- UAu₂Sn (R3̄m, no. 166): PBEsol net spin moment 0.0 μ_B/atom
- ordered Rb₀.₅NaLi₁.₅P (R3̄m, no. 166): PET-OMAD-S (machine-learned potential) formation energy per atom -0.4 eV atom⁻¹